Calculated properties

PBEsol, at 300 K with vibrations run on hexagonal Zr5SiBi3 (space group P63/mcm, no. 193) finished: mean atomic volume at T = 300 K from the PBEsol functional with lattice vibrations = 21.68 Å3/atom
PBEsol, at 300 K with vibrations run on cubic CuZr2Se4 (space group Fd-3m, no. 227) finished: mean atomic volume at T = 300 K from the PBEsol functional with lattice vibrations = 22.57 Å3/atom